DFT results

| Crystal | Symmetry | Case | Functional | Remark | Result |
|---|---|---|---|---|---|
| ordered SnS$_{0.25}$Se$_{1.75}$ | Pm | neutral V$_\text{Sn}$ center (site 1 of 4), 24 atoms per supercell, pure elements as reference | r2SCAN+D3(BJ) | - | E$_f$ 3.05 eV |
| BiRuO3 | R3c | - | DFT (PBE) | - | c$_{44}$ 76.69 GPa; isotropic Poisson ratio (VRH) 0.335 |
| CdI2-type germanium diiodide | - | 2D slab, 2-layer stack | rev-vdW-DF2 | - | electron affinity (EA) 3.96 eV |
| InGa$_2$P$_3$(0 1 0) surface | Imm2 | d$_{slab}$ = 11.8 Å | HSE06@PBE | - | theoretical lowest direct bandgap 2.203 eV |
| 1T-titanium diselenide | P-3m1 | 2D slab, 2-layer stack | PBE+D2 | - | electron work function 5.36 eV |
| Sc4As3P | Pm-3m | - | r2SCAN meta-GGA | - | formation energy per atom -1.63 eV per atom |
| MAX-phase Ti$_2$CGe | - | Al$_\text{Ge}$ center, with 12.5% aluminum | LAK | - | near-Fermi-level density of states (DOS, window half-width ≈ 0.4 eV) 0.371 states/eV per atom |
| HfSnMoS$_6$ | - | Sb$_\text{Sn}$ center in a sheet, 1-in-4 replacement | r2SCAN meta-GGA | doubtful: the moment doesn't fit the electron count, so bands are partly filled on this k-mesh | net μ$_{spin}$ per cell 2.233 Bohr magnetons; largest local magnetic moment (spin contribution) 1.533 Bohr magnetons |